First-principles data

Task: estimate the r2SCAN+rVV10 result for Fm-3m Li2S(111) on I-42m Ag2BaGeS4(100).
Answer: work of separation 0.32 J/m², shortest distance across 2.41 Å and interface dipole -0.90 eV

Task: estimate the r2SCAN+rVV10 with HSE06 band edges result for Pm-3m RuAl(110) on P-62m SrP(10-10) (remark: this method failed a lab check: a barrier's change between two metals on one substrate).
Answer: electron barrier 0.44 eV and hole barrier 0.69 eV

Task: estimate the r2SCAN with HSE06 band edges result for Nb/GaSb(110) (remark: this method failed a lab check: a barrier's change between two contacts on one III–V crystal; this method failed a lab check: a barrier's change between two nitrides or other such compounds on Si or Ge).
Answer: electron barrier 0.23 eV and hole barrier 0.30 eV

Task: estimate the DFT-r2SCAN result for PdSn₄/GaN(0001).
Answer: interface energy 1.18 J/m²